Computed values

At the vdW-DF-cx level, orthorhombic BaZnGa in Pnma, No. 62 shows a computed band gap of 0.00 eV.
According to vdW-DF3-opt2, As substituting for Se (site 3 of 5) in Ge8SSe7 in Pm (1 in 14) has a substitution energy of 1.26 eV.
At the LDA level, a Sb-on-Ta substitution (Sb_Ta) (next to 13 Ta and 1 Te) in a sheet of Ta5Te2 (substitution level 1/20) shows a density of states within about 0.4 eV of the Fermi level of 0.656 states/eV per atom.
At the rev-vdW-DF2 level, a neutral missing Sn atom (v_Sn) (site 4 of 4) in monoclinic Sn4S7Te in Pm, No. 6 (24-atom supercell, elemental reference states) (remark: doubtful: it includes the strain energy of another functional's geometry) shows a formation energy of 2.68 eV.
According to rMS-RPBEl, a neutral O interstitial in YSc2GaN in P4/mmm (30-atom cell, from the pure elements) (remark: doubtful: it includes the strain energy of another functional's geometry) has a formation energy of -3.66 eV.
According to r2SCAN, a Ge-on-Fe substitution (Ge_Fe) in cubic BaFeO3 in Pm-3m, No. 221 (substitution level 1/7) (remark: doubtful: the result may have an error that comes from the set-up or the analysis) has a largest spin moment on one atom of 3.238 μB.
According to r2SCAN, the (11-20) face of trigonal CaAg2S2 in P-3m1, No. 164 (slab thickness = 8.3 Å) has a computed band gap of 1.36 eV.
At the PBEsol level, the (110) face of cubic Nb3V in Fm-3m, No. 225 (slab thickness = 4.5 Å) shows a work function of 4.50 eV.